Formula & Case & Theory & Remark & Energy of the transition state less that on the clean surface, both relative to the gas [eV] \\
\hline
reaction CH3OH* → CH3* + OH* on Ru(10-15) precovered with 2.4 Me-amd per nm² & 1.69 nm² cell, Me-amd: N,N'-dimethylacetamidinate & r²SCAN+rVV10//rev-vdW-DF2 & the same calculation in rev-vdW-DF2 missed its lab check on clean surfaces' barriers; the clean surface was searched harder than the layer; the clean surface's cell may differ in width & 0.51 \\